1. a Si dangling bond (backed by two Si and one O) near the interface of SiO2 on Si(001), 1.2 Å into the Si from interface 1, total charge 0, reaction: Si-Cl + H2O → Si-OH + HCl: r2SCAN + transition-state theory with a kT/h prefactor (remark: one path at one site in one model; an end point may not be fully relaxed; not checked against measurements) base-10 logarithm of the zero-point-corrected forward rate in s⁻¹ at 125 °C -1.1, base-10 logarithm of the zero-point-corrected forward rate in s⁻¹ at 400 °C 4.9